{"compound": "monoclinic C9H4N2O4Pb", "space_group": "P21/c, monoclinic", "method": "r²SCAN+rVV10", "mean Bader basin volume V_Bader of Pb [Å³]": 21.9, "mean Bader basin volume V_Bader of C [Å³]": 8.1, "mean Bader basin volume V_Bader of O [Å³]": 15.4, "mean Bader basin volume V_Bader of N [Å³]": 13.7, "mean Bader basin volume V_Bader of H [Å³]": 4.9}
{"compound": "orthorhombic Ag5Al2Ga", "space_group": "Pbam, orthorhombic", "method": "r2SCAN", "mean Bader basin volume V_Bader of Ag [Å³]": 18.4, "mean Bader basin volume V_Bader of Ga [Å³]": 16.4, "mean Bader basin volume V_Bader of Al [Å³]": 11.9}
{"compound": "trigonal LaO8P2Sc", "space_group": "P-3m1, trigonal", "method": "r2SCAN", "mean Bader basin volume V_Bader of La [Å³]": 18.4, "mean Bader basin volume V_Bader of Sc [Å³]": 8.4, "mean Bader basin volume V_Bader of P [Å³]": 2.7, "mean Bader basin volume V_Bader of O [Å³]": 15.6}
{"compound": "monoclinic BiCoF5", "space_group": "C2/c, monoclinic", "method": "r²SCAN+U", "mean Bader basin volume V_Bader of Bi [Å³]": 17.1, "mean Bader basin volume V_Bader of Co [Å³]": 9.5, "mean Bader basin volume V_Bader of F [Å³]": 16.1}
{"compound": "Mo4Fe3", "space_group": "P6/mmm", "method": "r2SCAN", "mean Bader basin volume V_Bader of Mo [Å³]": 15.2, "mean Bader basin volume V_Bader of Fe [Å³]": 11.8}
{"compound": "triclinic C8H10Br2CdN6O2", "space_group": "P-1, triclinic", "method": "r²SCAN+rVV10", "mean Bader basin volume V_Bader of Cd [Å³]": 18.3, "mean Bader basin volume V_Bader of C [Å³]": 7.8, "mean Bader basin volume V_Bader of O [Å³]": 17.2, "mean Bader basin volume V_Bader of N [Å³]": 14.5, "mean Bader basin volume V_Bader of H [Å³]": 4.2, "mean Bader basin volume V_Bader of Br [Å³]": 40.8}
{"compound": "monoclinic F6RbTl2V", "space_group": "P21/c, monoclinic", "method": "r²SCAN+U", "mean Bader basin volume V_Bader of Rb [Å³]": 25.3, "mean Bader basin volume V_Bader of Tl [Å³]": 31.0, "mean Bader basin volume V_Bader of V [Å³]": 7.8, "mean Bader basin volume V_Bader of F [Å³]": 15.4}
{"compound": "tetragonal Ag2InS4Sr", "space_group": "I-42m, tetragonal", "method": "r2SCAN", "mean Bader basin volume V_Bader of Ag [Å³]": 21.0, "mean Bader basin volume V_Bader of Sr [Å³]": 19.0, "mean Bader basin volume V_Bader of In [Å³]": 17.3, "mean Bader basin volume V_Bader of S [Å³]": 26.4}
{"compound": "tetragonal Mn2NiP", "space_group": "I-4, tetragonal", "method": "r2SCAN", "mean Bader basin volume V_Bader of Mn [Å³]": 11.1, "mean Bader basin volume V_Bader of Ni [Å³]": 12.6, "mean Bader basin volume V_Bader of P [Å³]": 16.2}
{"compound": "monoclinic As2SSiY4", "space_group": "P2/m, monoclinic", "method": "r2SCAN", "mean Bader basin volume V_Bader of Y [Å³]": 15.7, "mean Bader basin volume V_Bader of Si [Å³]": 33.8, "mean Bader basin volume V_Bader of As [Å³]": 33.2, "mean Bader basin volume V_Bader of S [Å³]": 29.4}
{"compound": "cubic F12RbTl4", "space_group": "Im-3m, cubic", "method": "r2SCAN", "mean Bader basin volume V_Bader of Rb [Å³]": 23.4, "mean Bader basin volume V_Bader of Tl [Å³]": 16.4, "mean Bader basin volume V_Bader of F [Å³]": 16.5}
{"compound": "monoclinic Pt2TiZn3", "space_group": "C2/m, monoclinic", "method": "r2SCAN", "mean Bader basin volume V_Bader of Ti [Å³]": 9.3, "mean Bader basin volume V_Bader of Pt [Å³]": 20.3, "mean Bader basin volume V_Bader of Zn [Å³]": 12.3}